Simulation summary

Calculations on HCHO adsorbed on Ru(10-11) with r²SCAN+rVV10//rev-vdW-DF2 (remark: the same calculation in rev-vdW-DF2 missed its lab check) yield a ΔE$_{ads}$ (negative for stable adsorption) of -2.24 eV and a ΔE$_f$ (vs. CH$_4$(g), H$_2$O(g), H$_2$(g)) of 0.37 eV.
Calculations on adsorbed CH$_2$F$_2$ on TMS-capped α-cristobalite SiO$_2$(101), 2.4 O-TMS/nm² and 2.4 OH/nm² (adsorbed without dissociation, 0.61/nm²) with RPBE-D3//r²SCAN+rVV10 (remark: not checked against measurements; one of several forms of this termination) yield a binding energy to the surface (negative if bound) of -0.33 eV.
With r²SCAN+rVV10, we obtain for HfI$_4$ on beta-Si$_3$N$_4$ (0001) having 6.0 NH$_2$/nm² plus 6.0 NH/nm² (adsorbed without dissociation, 0.67/nm²) (remark: not checked against measurements) a binding energy to the surface (negative if bound) of -1.19 eV.
Calculations on atomic Cl adsorbed on W(110), with half a layer of O in threefold hollows (2×1) (at an adsorbate coverage of 0.88 per square nanometre) with r²SCAN+rVV10 (remark: not checked against measurements) yield a binding energy to the surface (negative if bound) of -3.96 eV and an E$_{ads}$ (vs. ½ Cl$_2$) of -2.65 eV.
Calculations on ZrF4 adsorbed on Si-terminated ZrSi2(021) (axes c < a < b) with rev-vdW-DF2 (remark: this method missed its lab check) yield a ΔE$_{ads}$ (negative for stable adsorption) of -1.19 eV and an energy of formation from Zr(s), HF(g) and H$_2$(g) of -7.59 eV.
With RPA+rSE@PBEsol//r²SCAN+rVV10, we obtain for MoO2Cl2 adsorbed on Si(100)-(2×1), with one OH and one H on each dimer, and every OH on the same side of the row (coverage 0.85 per nm², intact) (remark: not checked against measurements; at best metastable, as a reacted form is lower in r2SCAN+rVV10) a binding energy to the surface (negative if bound) of -1.11 eV.
Calculations on MeCHO adsorbed on TiN(111), with a full layer of O in the places of the next N, and H on one O in three (coverage 1.08 per nm², intact) with vdW-DF2 (remark: not checked against measurements; an idealized termination) yield a binding energy to the surface (negative if bound) of -0.54 eV.
With RPBE-D3//r²SCAN+rVV10, we obtain for XeF$_2$/m-HfO$_2$(-111), hydroxylated (terminal OH: 2.3 nm⁻², bridging OH: 2.3 nm⁻², H$_2$O: 2.3 nm⁻²) (adsorbed without dissociation, 0.76/nm²) (remark: not checked against measurements; at best metastable, as a reacted form is lower in r2SCAN+rVV10) a binding energy to the surface (negative if bound) of -0.46 eV.
With r²SCAN+rVV10, we obtain for YCp3 adsorbed on bare Cu(111) (adsorbed without dissociation, 1.14/nm²) (remark: this method missed its lab check) a binding energy to the surface (negative if bound) of -1.07 eV.
With RPA@PBEsol//r²SCAN+rVV10, we obtain for NH$_3$ on clean β-Ga$_2$O$_3$(010) (adsorbed without dissociation, 0.73/nm²) (remark: the surface is metastable, as it has a lower form) a binding energy to the surface (negative if bound) of -1.84 eV.
Calculations on PF$_3$ adsorbed on O-precovered Mo(110) with 6.8 O atoms per nm² (periodic surface cell of 1.75 square nanometres) with optB88-vdW//rev-vdW-DF2 (remark: the same calculation in rev-vdW-DF2 missed its lab check on clean surfaces) yield a ΔE$_{ads}$ (negative for stable adsorption) of -1.42 eV.
With RPBE//rev-vdW-DF2, we obtain for surface-bound SiHF$_3$ on silicon-terminated NiSi$_2$(111) (remark: the same calculation in rev-vdW-DF2 missed its lab check) a ΔE$_{ads}$ (negative for stable adsorption) of 0.08 eV and a ΔE$_f$ (vs. HF(g), SiH$_4$(g), H$_2$(g)) of -3.44 eV.